{"compound": "β-Si3N4(0001) with 6.0 NH2 and 6.0 NH per nm²", "system": "recoil ejection of N from the surface, kick along the outward normal to the N atom, which has 3 N-Si bonds to the surface and lies 2.10 Å below the highest atom, 1.50 nm² cell at 0 K, one trajectory after a recoil of 13.11 eV", "method": "r2SCAN molecular dynamics", "rise in potential energy 136.35 fs into the simulation [eV]": 11.27, "rise in potential energy 167.79 fs into the simulation [eV]": 11.03, "rise in potential energy 197.65 fs into the simulation [eV]": 10.78}
{"compound": "zinc blende GaN co-doped with 25% Mg and 8.33% Mo on the cation sites", "system": "zero stress, one Ga32Mg12Mo4N48 special quasirandom structure (SQS)", "method": "LDA", "remark": "not checked against measurements", "a-axis lattice parameter [Å]": 4.530}
{"compound": "MoF5* → MoF4* + F* over Si-terminated Mo3Si(110) in the presence of 3.0 N(CH3)2 per nm²", "system": "supercell area of 1.35 nm²", "method": "harmonic transition-state theory on r2SCAN+rVV10//rev-vdW-DF2", "remark": "the same calculation in rev-vdW-DF2 missed its lab check on clean surfaces' barriers; the layer rearranges into a higher form than its reference, and a lower one may exist; may be too fast, as any rise to the separated fragments isn't counted", "lg(k_fwd/s⁻¹) at 200 °C": 8.0, "lg(k_fwd/s⁻¹) at 300 °C": 8.9, "lg(k_fwd/s⁻¹) at 400 °C": 9.5, "log10(reaction probability per collision from the gas) at 300 °C, site blocking by the layer ignored": 0.0}
{"compound": "reconstructed a-SiO2 surface with F", "system": "recoil ejection of SiF from the surface, 23.14 eV recoil of SiF as a whole along the outward surface normal, 3 Si-O bonds to the surface, Si 1.22 Å below the highest atom, 1.45 nm² cell, 0 K, single trajectory, departing fragment = kicked atoms plus any ligands still attached, minus any atoms that broke away", "method": "r2SCAN molecular dynamics", "remark": "a learned potential made the glass", "force pulling the departing fragment back at t = 5.57 fs [eV/Å]": 9.05, "force pulling the departing fragment back at t = 11.29 fs [eV/Å]": 10.72, "force pulling the departing fragment back at t = 18.46 fs [eV/Å]": 7.29, "force pulling the departing fragment back at t = 26.48 fs [eV/Å]": 6.02, "force pulling the departing fragment back at t = 37.3 fs [eV/Å]": 5.37, "force pulling the departing fragment back at t = 50.9 fs [eV/Å]": 2.90}
{"compound": "sapphire (aluminum oxide)", "system": "(Zn_Al + Si_Al) complex, charge +1, spin 1/2, about C1 symmetry, nucleus: Si with 6 O at 1.73 to 1.88 Å, part of the defect, 3.23 Å from the atom with the most spin", "method": "HSE06", "remark": "the isotropic part lacks core polarization", "²⁹Si HFC A_xx (principal value of smallest magnitude) [MHz]": 1.06, "intermediate-magnitude principal value of the ²⁹Si hyperfine tensor [MHz]": 1.52, "silicon-29 hyperfine interaction along the principal axis of strongest coupling [MHz]": 1.66}
{"compound": "CH3 coadsorbed with EtCp on Ir(211) (EtCp preadsorbed at 1.6 nm⁻²)", "system": "supercell area of 1.82 nm²", "method": "RPBE//rev-vdW-DF2", "remark": "the same calculation in rev-vdW-DF2 missed its lab check on clean surfaces; the clean surface's cell may differ in width", "ΔE_ads relative to the clean surface (positive = weaker adsorption) [eV]": 0.18}
{"compound": "m-hafnia", "system": "(Sn_Hf + C_O) complex, at the O site with 3 Hf neighbors (average distance 2.08 Å), spin moment 0 μB in the +2 charge state and 1 μB in the +1 charge state, with the +2 charge state in a metastable structure", "method": "DD-r2SCAN", "remark": "a lower electronic state was found; one charge is never the lowest (negative U); such values missed their lab check", "Franck–Condon shift d_FC in charge state +2, from the geometry of charge state +1 [eV]": 1.32, "Huang–Rhys factor for lattice relaxation after the charge-state change +1 → +2, evaluated in charge state +2": 35, "effective phonon energy at charge +2, +2/+1 configuration coordinate [meV]": 33, "Franck–Condon shift d_FC in charge state +1, from the geometry of charge state +2 [eV]": 1.38, "Huang–Rhys factor for lattice relaxation after the charge-state change +2 → +1, evaluated in charge state +1": 37, "effective phonon energy at charge +1, +2/+1 configuration coordinate [meV]": 32}
{"compound": "amorphous oxide of In and Zn in the atomic ratio 1:2", "system": "O atom (bonded to 2 In and 2 Zn; 3.77 Å from the defect) at an O vacancy (charge +2; the missing O was bonded to 5 Zn; nearest metals Zn at 2.0 Å, Zn at 2.1 Å, Zn at 2.1 Å, Zn at 2.5 Å and Zn at 2.5 Å)", "method": "LAK on r2SCAN geometries", "remark": "such values missed their lab check; a learned potential made the glass; includes a lasting rearrangement of the glass", "¹⁷O NMR quadrupolar coupling parameter C_Q [MHz]": -2.50}
{"compound": "elementary step MoF5* → MoF4* + F* on Si-terminated MoSi2(112) (tetragonal phase) at an initial F* coverage of 14.5 nm⁻²", "system": "supercell area of 1.24 nm²", "method": "harmonic transition-state theory on RPBE//rev-vdW-DF2", "remark": "the surface itself rearranges; the layer rearranges into a lower form than its reference; an adsorbed state may be short-lived; it may split as it lands; the layer has a lower arrangement that the search missed; counts from the reactant's rearranged layer; the top may be too high, as its layer is in a higher form than the reactant's; may include a further rebuilding of the surface; may be too fast, as any rise to the separated fragments isn't counted", "lg(k_fwd/s⁻¹) at 200 °C": -23.1, "lg(k_fwd/s⁻¹) at 300 °C": -17.3, "lg(k_fwd/s⁻¹) at 400 °C": -13.2}
{"compound": "SiO2/Si3N4 stack", "system": "O atom (bonded to 2 Si at 1.64 to 1.65 Å with an angle of 115°; 4.7 Å from the defect's centre; 1.4 Å into the amorphous SiO2 from the interface) at an O vacancy (charge 0; 5.2 Å into the amorphous SiO2 from the interface) in a stack", "method": "r2SCAN ΔSCF on HSE06 geometries", "remark": "atoms' shifts narrowly missed their lab check; one small model of the interface", "O 1s XPS peak shift toward higher binding energy from the average position inside the amorphous SiO2 before the defect is introduced [eV]": -0.26}
{"compound": "the aqueous cleavage of the Si-Ge bond of Si(OH)3-GeH3 (a cluster model of SiGe) by HF with H3O⁺", "system": "3 further explicit waters, etchant at 1 mol/L, its parts already together, associative path", "method": "ωB97M-V/SMD//B3LYP-D4", "remark": "this method missed its lab check; ωB97M-V's barriers for Ge and SiGe are far above those from measured etch rates", "gas-phase electronic energy component of the Gibbs free energy of activation at 25 °C [kJ/mol]": 72.6, "continuum solvation contribution to ΔG‡ at 25 °C [kJ/mol]": -67.8, "vibrational zero-point term in the activation Gibbs energy at T = 25 °C [kJ/mol]": 14.7, "thermal enthalpy part of the Gibbs energy barrier at 25 °C [kJ/mol]": -0.3, "entropy term (-TΔS) of the free energy barrier at 25 °C [kJ/mol]": 53.8}
{"compound": "beta-Ga2O3", "space_group": "C2/m", "system": "Zn on Ga's site next to a vacancy of O, charge 0, spin 1/2, on the O site with 3 Ga at a mean 1.91 Å and the Ga site with 6 O at a mean 2.00 Å, about C1 symmetry, nucleus: Ga with 5 O at 1.91 to 1.98 Å, 3.51 Å from the atom with the most spin", "method": "HSE06", "remark": "this charge is never the stable one; the isotropic part lacks core polarization", "isotropic hf interaction constant a of ⁶⁹Ga [MHz]": 81.3, "⁶⁹Ga anisotropic hyperfine parameter b (A∥ = a + 2b) [MHz]": 6.92}
{"compound": "amorphous In-Ga-Zn-O (In:Ga:Zn = 1:2:1)", "system": "H atom (of a hydroxyl; nearest O at 0.973 and 2.03 Å; its O has Ga at 1.87 Å (which has 4 O), Zn at 2.28 Å (3 O), In at 2.41 Å (6 O)) at interstitial H (charge -1; as a hydroxyl; nearest metals Zn at 2.2 Å, Ga at 2.2 Å, In at 2.7 Å, Zn at 2.8 Å and Ga at 3.1 Å)", "method": "r2SCAN", "remark": "such values missed their lab check, which had only other elements; a learned potential made the glass; metals trap two of the electrons, and in HSE06 such forms are almost never as stable as charge +1", "electric quadrupole coupling constant C_Q of the ²H nucleus [MHz]": 0.275, "asymmetry parameter η of the electric field gradient tensor": 0.04}
{"compound": "amorphous In-Ga-Zn-O (In:Ga:Zn = 1:4:1)", "system": "O atom (bonded to 2 Ga and 1 Zn; to 1 In, 1 Ga and 2 Zn without the defect; 3.12 Å from the defect) at an O vacancy (charge +2; the missing O was bonded to 3 Ga; nearest metals Ga at 2.3 Å, Ga at 2.3 Å, Ga at 2.9 Å, Zn at 3.0 Å and Ga at 3.0 Å)", "method": "LAK on r2SCAN geometries", "remark": "such values missed their lab check; a learned potential made the glass; includes a lasting rearrangement of the glass", "¹⁷O NMR quadrupolar coupling parameter C_Q [MHz]": 5.62}
{"compound": "amorphous oxide of In and Ga in the atomic ratio 1:1", "system": "O atom (bonded to 2 In and 1 Ga; 3.86 Å from the defect) at an O vacancy holding one H (charge -1; as H on metal; the missing O was bonded to 3 In and 1 Ga; nearest metals Ga at 1.7 Å, In at 2.0 Å, In at 2.4 Å, In at 2.7 Å and In at 2.9 Å)", "method": "LAK on r2SCAN geometries", "remark": "such values missed their lab check; a learned potential made the glass; the structure isn't a minimum in HSE06; it may ionize in a larger cell; metals trap two of the electrons, and in HSE06 such forms are almost never as stable as charge +1", "¹⁷O NMR quadrupolar coupling parameter C_Q [MHz]": 4.28}
{"compound": "one adsorbed Bi atom on an Mo(100) substrate", "method": "r2SCAN+rVV10", "remark": "this method missed its lab check on metal adatoms; the slab's magnetism may be an artefact", "adsorption energy relative to the free atom (negative = bound) [eV]": -4.814}
{"compound": "HfSiO4", "space_group": "I41/amd", "system": "Sb on Hf's site, net spin 1 μB at charge -4 and 0 μB at charge -5", "method": "r2SCAN", "remark": "one charge is never the lowest (negative U); it has rearranged away from the named sites; an unsure charge correction; such energies were too low in their lab check", "vertical optical ionization energy, electron to the conduction band, initial charge state -5 [eV]": 1.62, "E_em^vert (h⁺ capture, initial q = -5) [eV]": 4.37}
{"compound": "Si(100)-(2×1) passivated with one Cl per dimer atom (two per dimer)", "system": "etch step (*Ge)2(*GeCl)SiCl + Cl(g) → (*Ge)(*GeCl)SiCl2 + *Ge• (Cl• breaking the Si-Ge back bond, from the Si side; Ge in place of three of the site's Si neighbours), 1.18 nm² supercell", "method": "r2SCAN+rVV10", "remark": "this method missed its lab check on barriers; its electronic state is in doubt; semilocal DFT tends to lower or remove radicals' barriers; the saddle covers only part of the step; the saddle may be that of another motion", "energy barrier for the back reaction [eV]": 0.55}
{"compound": "ordered Hf0.5Zr0.5O2", "space_group": "No. 7", "system": "N_i, total magnetization (μB): 0 for q = +5, 1 for q = +4, metastable minimum for q = +5", "method": "r2SCAN", "remark": "one charge is never the lowest (negative U); an unsure charge correction; one charge would lose its carrier to a band; a lower structure may be missing; the host also self-traps holes; from an extrapolated curve; such barriers missed their lab check, and real ones can be far lower", "Marcus barrier for hole capture in charge state +4 [eV]": 0.58}
{"compound": "bare Ta(110)", "system": "surface Ta atom (bonded to 10 Ta, and to O of the adsorbate; 0.1 Å above the adsorbate-free surface's top heavy atom; one of 3 alike) beside adsorbed atomic O, coverage 0.81 per nm²", "method": "PBEsol ΔSCF on r2SCAN+rVV10 geometries", "Ta 4f7/2 BE (vs. E_F, one-point calibration to experiment) [eV]": 22.32, "Ta 4f7/2 CLS relative to the substrate component [eV]": 0.75}
{"compound": "slab of Ge(110) whose top-layer atoms are each capped with one H", "system": "etch step (*Ge)(*GeH)2GeH + H(g) → Ge-H-Ge, with the radical bridging the two atoms whose bond has parted (H• breaking the Ge-Ge chain bond), cell area 1.36 nm²", "method": "r2SCAN+rVV10", "Ge–H distance of the newly created bond at the product geometry [Å]": 1.73}
{"compound": "gas-phase dissociative ionization e⁻ + GaMe3(thf) → GaMe2(thf) + CH3⁺ + 2 e⁻", "system": "thf: tetrahydrofuran", "method": "ωB97M-V//ωB97X-D3(BJ)", "remark": "not checked against measurements", "thermochemical reaction threshold ΔE(0 K) [eV]": 13.14}
{"compound": "the gas-phase dissociative ionization e⁻ + Cr(CO)5(NCMe) → Cr(CO)5 + MeCN⁺ + 2 e⁻", "system": "NCMe: acetonitrile", "method": "ωB97M-V//ωB97X-D3(BJ)", "remark": "not checked against measurements", "thermochemical reaction threshold ΔE(0 K) [eV]": 13.07}
{"compound": "Si-Si back-bond oxidation of edge SiHF-Si on an H-saturated Si10 cluster mimicking a (100) silicon face, by peroxyacetic acid and HF in water", "system": "stepwise oxidation mechanism, with 3 additional explicit waters, etchant as a preformed complex at 1 M", "method": "LC-ωPBE-D3(BJ)/SMD//B3LYP-D4", "remark": "this method missed its lab check; the change with temperature is unreliable", "per-bond log10 TST rate (rate in s⁻¹) for 1 M preassociated etchant at T = 80 °C": -2.0}